First-principles data

K3Mo2O7Cl in P63/mmc
functional: HSE03
theoretical bandgap: 4.37 eV

Nb4Te3 in R-3m
functional: rVV10
N(E) within ~0.2 eV of EF: 1.157 states/eV per atom